RbHgScF6 (space group P312, trigonal), uniaxial strain ∥ [11-20]: +2.4%; SOGGA11-X; calculated band gap 7.69 eV
Sr3Ga2SnGe (space group Imm2, orthorhombic); r²SCAN+SOC; calculated band gap 0.00 eV
RuPdAs (space group F-43m, cubic); PBEsol+SOC; calculated band gap 0.00 eV
Ca2In2I5Cl (space group Amm2); GW (G0W0 from HSE06); calculated band gap 4.48 eV
Ga2Se2S (space group Cm, monoclinic); evGW@r²SCAN; calculated band gap 2.46 eV
GeSi6C (space group R3m, rhombohedral); LDA; calculated band gap 0.00 eV
K2AgF5 (space group P4/mmm, tetragonal); r²SCAN+D3(BJ); calculated band gap 0.00 eV
Ca6ZrSe8 (space group Fm-3m, cubic), (111)-plane biaxial strain: -1.2%; HSE06; calculated band gap 2.48 eV
As2Se3 (space group P-3m1); HSE12s; calculated band gap 0.90 eV [measured: As2Se3 (phase not stated): optical gap = 1.78 eV (single crystal, 298 K, photon energy where absorption coefficient is 100 cm-1)]
tetragonal CHN (space group I4mm, tetragonal), at p = 1.5 GPa; HSE06+D3; calculated band gap 8.07 eV
AlSnTe3 (space group P-31m, trigonal), ε_biax = +2% in the (0001) plane, all other strains zero; RS-DDH; calculated band gap 0.70 eV
Au5Sn (space group R32), at 5 GPa; LDA (VWN); calculated band gap 0.00 eV [measured: Au5Sn (R32) at ambient pressure: band gap = 0 eV (a metal, no gap)]